Calculated properties

GaAl6P4As3 in R3m, neutral V_As center (site 2 of 3), 42-atom host supercell by hybrid DFT (HSE06) (remark: doubtful) → net magnetic moment of the simulation cell (spin only) 1 μB